DFT results

Compound  Case  Theory  Remark  Quadrupole coupling C_Q of ¹⁷O [MHz]  Field-gradient asymmetry η
InGaZnO$_4$ (amorphous, low density, 5.53 g/cm³)  O atom (bonded to 1 In, 1 Ga and 2 Zn; 3.78 Å from the defect) at an O vacancy holding two H (charge +2; as one H on metal and a hydroxyl; the missing O was bonded to 2 In and 1 Zn; nearest metals In at 2.1 Å, In at 2.1 Å, Zn at 2.6 Å, Zn at 3.6 Å and Zn at 3.6 Å)  r2SCAN  such values missed their lab check; a learned potential made the glass  3.42  0.72